First-principles data

Ge(110), with one H on each top Ge atom, after adsorbing 2.2 HCl per nm², 1.36 nm² cell by r²SCAN+rVV10 (remark: a rebuilt layer, which a real surface needn't reach; from a provisional projection) => average back-bond ICOHP to Ge before surface modification (bonds that stay intact, surface Ge that receives 1 added Cl) -5.32 eV, ICOHP_avg,after of retained Ge–Ge back bonds for surface Ge coordinated by 1 added Cl -5.31 eV